{"formula": "beta-Si3N4", "case": "Pd_Si, charge +1, spin 1/2, about Cs symmetry, nucleus: Pd with 4 N at 1.83 to 1.98 Å, part of the defect and with the most spin", "xc": "DD-PBE0 on HSE06 geometries", "remark": "transition-metal guests' couplings missed their lab check; the orbital term is left out, and may be large", "anisotropic hyperfine parameter b for ¹⁰⁵Pd (A∥ = a + 2b) [MHz]": 18.9}
{"formula": "a single Sn adatom on monolayer WSe2", "xc": "r²SCAN+rVV10", "remark": "this method missed its lab check on metal adatoms", "E_ads (vs. isolated atom, negative = bound) [eV]": -0.982}
{"formula": "gas-phase RuCl4 + CH3 abstraction product complex before separation into RuCl3 and CH3Cl", "case": "total electron spin 1/2", "xc": "ωB97X-D3(BJ)", "Hirshfeld fragment charge (first reactant) [e]": -0.17, "α minus β electron population on the first reactant's atoms": 0.99}
{"formula": "Si–N bond-breaking reaction between HF2⁻ and a cluster mimicking silicon nitride (Si(OH)3-NH2) under aqueous conditions", "case": "4 extra explicit H2O, [etchant] = 1 M, associative pathway", "xc": "DLPNO-CCSD(T)/CBS//B3LYP-D4 plus ωB97M-V/SMD solvation", "remark": "this method missed its lab check", "Gibbs energy change ΔG for forming the prereaction complex from the separated reactants at 25 °C [kJ mol⁻¹]": 7.9, "Gibbs free energy of the first transition state (Si-F bond formation) relative to the separated reactants at 25 °C [kJ mol⁻¹]": 31.8, "relative Gibbs energy of the intermediate adduct (25 °C, separated reactants taken as zero) [kJ mol⁻¹]": -31.3, "Gibbs energy at 25 °C of the second transition state, where the silicon–nitrogen bond breaks, referenced to infinitely separated reactants [kJ mol⁻¹]": -15.0, "relative free energy of the product complex (PC) at 25 °C, with the sum of the isolated reactants set to zero [kJ mol⁻¹]": -32.2}
{"formula": "diamond (C)", "case": "Sn_C–Be_C complex, charge -1, spin 1/2, about C3v symmetry, nucleus: C with 3 C at 1.52 Å, 1 Be at 1.62 Å and 1 Sn at 2.46 Å, 1.62 Å from the atom with the most spin, mean of 3 alike", "xc": "hybrid DFT (HSE06)", "isotropic ¹³C hyperfine coupling constant [MHz]": 7.04, "axial component b of the carbon-13 hyperfine tensor (A∥ = a + 2b) [MHz]": 6.85, "∫(ρ↑ − ρ↓) dV over the atom's Voronoi cell [electrons]": 0.059, "l = 0 projected spin population in the atom's PAW sphere [electrons]": 0.002, "Np↑ − Np↓ in the atom's PAW sphere [electrons]": 0.031}
{"formula": "Ge(110):H (1 H per top Ge)", "case": "etch step (*Ge)(*GeH)2GeF + HF(g) → (*GeH)2GeF2 + *GeH (HF breaking the Ge-Ge back bond), simulation cell of 1.36 nm²", "xc": "transition-state theory on rev-vdW-DF2//r²SCAN+rVV10", "remark": "r2SCAN+rVV10 missed its lab check on barriers", "log₁₀[r(1 Torr, 25 °C)/s⁻¹] for reaction from the gas phase (r per free site)": -17.4, "log₁₀[r(1 Torr, 250 °C)/s⁻¹] for reaction from the gas phase (r per free site)": -8.5, "log₁₀[r(1 Torr, 600 °C)/s⁻¹] for reaction from the gas phase (r per free site)": -3.8, "log₁₀ of the surface reaction rate constant k (s⁻¹) from the adsorbed state at 25 °C": -13.7, "log₁₀ of the surface reaction rate constant k (s⁻¹) from the adsorbed state at 250 °C": -2.4, "log₁₀ of the surface reaction rate constant k (s⁻¹) from the adsorbed state at 600 °C": 3.6}
{"formula": "SnS-type SnSiS2 monolayer, SiS side up and SnS side down", "case": "undistorted form, cell fixed to the polar phase", "xc": "r²SCAN+rVV10", "remark": "not checked against measurements; the gap closes away from the polar form, so it's sensitive to the k-mesh", "E_tot w.r.t. the polar form [meV per 4-atom cell]": 980.66}
{"formula": "the gas-phase ligand exchange InF3 + SiCl4 → InClF2 + SiCl3F", "xc": "r²SCAN-D4//ωB97X-D3(BJ)", "remark": "not checked against measurements; part of the path wasn't followed, so the barrier may be higher", "enthalpy of the singlet transition state relative to the separated reactants at 298 K [kJ mol⁻¹]": -26.7}
{"formula": "ordered Hf0.5Zr0.5O2", "sg": "Pc, No. 7", "case": "N_O, initially on an O site coordinated by 2 Hf + 2 Zr (mean bond 2.19 Å), after trapping an electron on an O site with 2 Hf + 2 Zr (mean bond 2.19 Å), magnetic moment 0 μB for q = +5 and 1 μB for q = +4, q = +4 in its metastable geometry", "xc": "DFT (r2SCAN)", "remark": "it has rearranged away from the named sites; one charge is never the lowest (negative U); an unsure charge correction; a lower structure may be missing; from an extrapolated curve; such values missed their lab check", "energy released on relaxing charge state +5 from the equilibrium geometry of charge state +4 to its own [eV]": 1.13, "energy released on relaxing charge state +4 from the equilibrium geometry of charge state +5 to its own [eV]": 4.61}
{"formula": "m-ZrO2", "case": "H_i–Nb_Zr complex, charge -1, spin 1/2, about C1 symmetry, nucleus: Nb with 1 H at 1.77 Å and 7 O at 2.08 to 2.34 Å, part of the defect and with the most spin", "xc": "PBEsol on HSE06 geometries", "remark": "transition-metal guests' couplings missed their lab check; the orbital term is left out, and may be large", "anisotropic hyperfine constant b of ⁹³Nb (A∥ = a + 2b) [MHz]": -85.0}
{"formula": "amorphous In-Ga oxide (In:Ga = 3:1)", "case": "In atom (bonded to 6 O; 3.41 Å from the defect) at interstitial H (charge -1; as a hydroxyl; nearest metals In at 2.6 Å, In at 2.6 Å, In at 2.7 Å, In at 2.7 Å and In at 3.1 Å)", "xc": "LAK on r²SCAN geometries", "remark": "such values missed their lab check, which had only other elements; a learned potential made the glass; metals trap two of the electrons, and in HSE06 such forms are almost never as stable as charge +1; includes a lasting rearrangement of the glass", "C_Q(¹¹⁵In) [MHz]": 158}
{"formula": "amorphous In-Ga-Zn oxide (In:Ga:Zn = 1:2:1)", "case": "O atom (neighbours Ga at 2.00 Å (which has 6 O), Zn at 2.02 Å (4 O), In at 2.19 Å (6 O), In at 2.19 Å (5 O)), defect-free, quenched sample 8, 1 eV broadening, energy scale calibrated to ZnO's measured peak", "xc": "r²SCAN with half a core hole", "remark": "not checked against measurements; a learned potential made the glass", "O K-edge σ_abs at peak 1 of 4 [Mb]": 0.94, "maximum cross-section σ_max of O K-edge absorption peak 2 of 4 [Mb]": 1.14, "photoabsorption cross-section σ at the 3rd of 4 O K-edge peaks [Mb]": 1.18, "O K-edge NEXAFS peak height (absolute cross section, 4th of 4 peaks) [Mb]": 0.33}
{"formula": "uncovered β-Ga2O3 (010) surface", "case": "ordered monolayer of the carboxylic acid C5H10O2 (R-COOH → RCOO* + H*, R = butyl, H* on a surface anion)", "xc": "optB88-vdW on rev-vdW-DF2 geometries", "remark": "this kind of calculation missed its lab check", "grafting density giving the lowest per-molecule energy (of 1.46, 2.91 and 4.37) [molecules/nm²]": 1.46}
{"formula": "NiSi (nickel silicide)", "sg": "Pnma, No. 62", "case": "V_Si–C complex, C in 5-fold Ni coordination", "xc": "DFT (r2SCAN)", "remark": "rough, from a coarse k-mesh", "V_rel [Å3]": -5.2}
{"formula": "a-In-Zn-O (cation ratio In:Zn = 2:1)", "case": "O atom (bonded to 2 In and 2 Zn at 1.95 to 2.21 Å), defect-free quenched configuration #5", "xc": "LAK on r²SCAN geometries", "remark": "such values missed their lab check; a learned potential made the glass", "¹⁷O C_Q [MHz]": 1.62}
{"formula": "gaseous HfEtCl2", "case": "name: dichloro(ethyl)hafnium", "xc": "binary-encounter-Bethe (BEB) theory on G0W0 levels//ωB97X-D3(BJ)", "remark": "not checked against measurements", "total ionization cross section at an incident electron energy of 50 eV [Å²]": 17.3, "total ionization cross section at an incident electron energy of 70 eV [Å²]": 17.9, "total ionization cross section at an incident electron energy of 100 eV [Å²]": 17.1, "total ionization cross section at an incident electron energy of 200 eV [Å²]": 13.2, "total ionization cross section at an incident electron energy of 500 eV [Å²]": 7.55, "total ionization cross section at an incident electron energy of 1000 eV [Å²]": 4.53}
{"formula": "C(ads) on Mo(110) predosed with Cl to 8.9 atoms per nm²", "case": "in-plane cell area 1.12 nm²", "xc": "rev-vdW-DF2", "remark": "the surface itself rearranges; the layer rearranges into a higher form than its reference, and a lower one may exist", "sum of net atomic Bader charges over the adsorbate [e]": -1.32, "work-function difference between the surface with and without the adsorbate [eV]": 0.07, "highest harmonic vibrational frequency of the adsorbate [cm-1]": 735}
{"formula": "(010)-oriented monoclinic ZrO2 between two (001)-oriented TiN electrodes with O added at an areal density of 5.5 nm⁻²", "case": "O atom (bonded to 3 Zr at 2.10 to 2.26 Å and 1 Y at 2.25 Å; bonded to the added Y; 4.5 Å into the monoclinic ZrO2(010) from the electrode's outer plane) at Y on Zr's site (2.9 Å into the monoclinic ZrO2(010) from the electrode's outer plane) in a stack", "xc": "PBEsol ΔSCF on r²SCAN geometries", "remark": "atoms' shifts narrowly missed their lab check; one small model of the interface", "defect-induced shift in the O 1s binding energy of the same atom [eV]": -0.11, "initial-state component of the O 1s CLS vs. the same atom in the defect-free cell [eV]": -0.20, "O 1s ΔBE, final-state part (with defect minus without, same atom) [eV]": 0.09}
{"formula": "Ta at the Σ5 (310)[001] symmetric tilt grain boundary in fcc Ir", "case": "substituted for Ir, areal solute concentration 1.07 atoms/nm²", "xc": "PBEsol + SOC + Landauer transport", "remark": "the same calculation in r2SCAN missed its lab check on pure metals' clean boundaries; may not be converged", "excess specific resistance relative to the clean boundary [fΩ m²]": 0.046, "area-specific resistance [fΩ m²]": 0.872, "mean electron reflection probability [%]": 63.0, "Landauer G/A [×10¹⁵ S/m²]": 0.7224}
{"formula": "an O vacancy near the interface of amorphous La2O3 on amorphous SiO2", "case": "1.8 Å into the amorphous La2O3 from interface 1, total charge 0, reaction: the O vacancy + H2 → 2 H on its cations", "xc": "DFT (r2SCAN)", "remark": "one path at one site in one model; the top is that of the reactants' approach, before the bond breaks; a lower spin state wasn't relaxed; not checked against measurements", "energy at the top of the minimum-energy path relative to the unreacted neutral site and isolated H2 [eV]": 0.24}
{"formula": "As vacancy near the As-terminated GaAs(001)/Al2O3 interface", "case": "3.6 Å into the GaAs from interface 1, the upper As-terminated (001) face of GaAs against Al2O3, at a site bonded to 4 Ga, Fermi level at the VBM of GaAs, against grey As", "xc": "HISS", "remark": "one site in one model; the defect moves or rebonds away from this site; not converged with the cell's size; not checked against measurements", "E^f (q = -2) [eV]": 5.61, "E^f (q = -3) [eV]": 6.99}
{"formula": "non-crystalline In–Ga–Zn oxide with [In]:[Ga]:[Zn] = 1:3:6", "case": "Zn atom (bonded to 4 O; 3.16 Å from the defect) at an O vacancy holding two H (charge 0; as two H on metals; the missing O was bonded to 4 Zn; nearest metals Zn at 1.8 Å, Zn at 2.1 Å, Zn at 2.4 Å, Zn at 2.8 Å and Ga at 3.4 Å)", "xc": "HSE06 on r²SCAN geometries", "remark": "such values missed their lab check; a learned potential made the glass", "⁶⁷Zn quadrupole coupling C_Q (eQV_zz/h) [MHz]": 31.8}
{"formula": "surface-hydroxylated (0001) α-Al2O3 (areal density of bridging OH = 15.3 nm⁻²)", "case": "Cl atom (in Cl5Ga2; bonded to Ga; accepting an H bond from O; Cl-Ga 2.20 Å; one of 2 alike) of the adsorbed product of the step O-H* + Ga2Cl6 → O-Ga2Cl5* + HCl, surface coverage 0.73 nm⁻²", "xc": "r²SCAN+rVV10", "remark": "the product may have lower forms", "H···A distance as acceptor A in O–H···A [Å]": 2.44, "vertical offset Δz from the highest non-H atom of the pre-adsorption surface [Å]": 2.7}
{"formula": "MoSi2 (molybdenum silicide)", "sg": "I4/mmm, No. 139", "case": "(001) cleavage with C replacing Si atoms at the fracture plane, C11b structure, 2.44 C per nm² or 1 per 4 primitive cells of the plane, charge-neutral cell, cleaved between atomic planes 1.33 Å apart, Si-terminated on both sides", "xc": "DFT (r2SCAN)", "traction at a rigid opening displacement of 0.25 Å [GPa]": 24.4, "traction at a rigid opening displacement of 0.45 Å [GPa]": 30.4, "traction at a rigid opening displacement of 0.56 Å [GPa]": 31.1, "traction at a rigid opening displacement of 0.65 Å [GPa]": 30.7, "traction at a rigid opening displacement of 0.9 Å [GPa]": 27.1, "traction at a rigid opening displacement of 1.4 Å [GPa]": 15.1}